| Formula | System | Functional | Remark | Classical capture barrier from the configuration-coordinate curves (hole capture at charge -2) [eV] | Marcus capture barrier (hole capture at charge -2) [eV] |
|---|---|---|---|---|---|
| monoclinic HfO₂ | Ni substituting for Hf (Ni_Hf), net spin 1 μB at charge -1 and 2 μB at charge -2 | HISS | the spin is unsure; the host also self-traps holes; such barriers missed their lab check, and real ones can be far lower | 0.10 | 0.03 |